DFT results

alpha-cristobalite SiO2 (101) surface carrying 4.9 × 10¹⁴ single silanols/cm², those unreacted O-H bonds that were held in place (5 per cell) around the step O-MoCl4* + SiH4 → O-MoHCl3* + SiH3Cl (earlier: MoCl5 binds at O-H and loses Cl as HCl), 1.6 nm² cell by finite-field PBEsol (remark: not checked against measurements; the product may have lower forms; each bond is taken as a local mode) -> total stretching-mode intensity IIR after the reaction step (surface-normal field) 57 km/mol
(110)-oriented silicon with hydrogen surface termination outside the reaction site, those unreacted Si-H bonds that were held in place (8 per cell) around the step Ge2H6(g) → GeH3* + GeH3* (at two bonded surface atoms (bare Ge and bare Ge)), 1.3 nm² cell by finite-field PBEsol (remark: not checked against measurements; the product may have lower forms; each bond is taken as a local mode) -> total stretching-mode intensity IIR after the reaction step (surface-normal field) 39 km/mol